With DFT (PBEsol), we obtain for Hf<sub>2</sub>NbCN<sub>2</sub>(110) surface (I4mm) (t<sub>film</sub> = 11.2 Å) a γ<sub>surf</sub> of 1.67 J m-2. Calculations on LaScPt<sub>2</sub>Ge<sub>2</sub>(11-20) surface (P-3m1) (t<sub>film</sub> = 8.7 Å) with WC (remark: doubtful: it includes the strain energy of another functional's geometry) yield a γ<sub>surf</sub> of 1.66 J m-2. With BLYP, we obtain for NbCo<sub>2</sub>B<sub>2</sub>(010) surface (Cmc2<sub>1</sub>) (t<sub>film</sub> = 19.0 Å) (remark: doubtful: it includes the strain energy of another functional's geometry) a γ<sub>surf</sub> of 2.66 J m-2. Calculations on Sr<sub>2</sub>SbBr(11-20) surface (R-3m) (t<sub>film</sub> = 11.9 Å) with DFT (PBEsol) yield a γ<sub>surf</sub> of 0.59 J m-2.